cubic cobalt disilicide (Fm-3m), O_i diffusion; DFT-r2SCAN (remark: not checked against measurements; one hop wasn't confirmed by a DFT saddle, so a barrier may be higher); migration energy for three-dimensional diffusion excluding zero-point energy: 1.14 eV; 3D migration energy barrier E_m with zero-point correction: 1.15 eV
amorphous In-Ga oxide (In:Ga = 1:2), In atom (bonded to 5 O; 2.54 Å from the defect) at an O vacancy holding two H (charge +2; as one H on metal and a hydroxyl; the missing O was bonded to 2 Ga; nearest metals Ga at 1.8 Å, Ga at 2.0 Å, Ga at 2.7 Å, In at 3.3 Å and In at 3.5 Å); DFT-r2SCAN (remark: such values missed their lab check, which had only other elements; a learned potential made the glass); ¹¹⁵In NQCC (C_Q): 301 MHz; asymmetry η_Q of the quadrupole coupling tensor: 0.41
Pd_6 cluster on 1L-MoTe2, no chemical reaction with the support; HSE06+D3(BJ)//r2SCAN+rVV10 (remark: the same calculation in r2SCAN+rVV10 missed its lab check); flat-lying to heaped or upright conversion energy: 0.05 eV
SiF4 on the clean bixbyite Y2O3(111) surface, coverage 0.52 per nm², reacted: split into SiF3 (on O and Y) and F (on Y), 1 Si-F bond opened; ωB97M-V//r2SCAN+rVV10 (remark: not checked against measurements; other products may be lower); energy of reactive adsorption from the gas phase, negative for exothermic adsorption: -3.18 eV
gaseous InMeCl, name: chloro(methyl)indium; G0W0@ωB97X-D3(BJ)//ωB97X-D3(BJ) (remark: not checked against measurements); E_B of occupied level 1 (numbered from the HOMO, degenerate levels grouped): 8.1 eV; E_B of occupied level 2 (numbered from the HOMO, degenerate levels grouped): 10.3 eV; E_B of occupied level 3 (numbered from the HOMO, degenerate levels grouped): 10.9 eV; E_B of occupied level 4 (numbered from the HOMO, degenerate levels grouped): 11.0 eV; E_B of occupied level 5 (numbered from the HOMO, degenerate levels grouped): 11.3 eV; E_B of occupied level 6 (numbered from the HOMO, degenerate levels grouped): 13.2 eV
reaction Ni(acac)2(g) + SiH4(g) → NiSi(s) + 2 Hacac(g) + H2(g), Hacac: acetylacetone (enol), acac: acetylacetonate; ωB97M(2) with measured sublimation enthalpies and rev-vdW-DF2's formation energy of the solid (remark: the same calculation in ωB97M-V missed its lab check); change in enthalpy on reaction, ΔH, at 298 K: -1.12 eV
N replacing O near the interface of an amorphous HfO2 layer on amorphous SiO2, 1.3 Å into the amorphous HfO2 from interface 1, at a site bonded to 3 Hf, Fermi level at the VBM of amorphous HfO2, against N2 molecules and O2 molecules; DFT-HSE06 (remark: one site in one model; includes a wider rearrangement of the stack; an unsure charge correction; not checked against measurements); formation energy of the defect with charge q = +3: -0.49 eV
perovskite PbZrO3, stress-free, space group R3c; HSE06 on r2SCAN+rVV10 geometries (remark: not checked against measurements); calculated band gap: 4.1 eV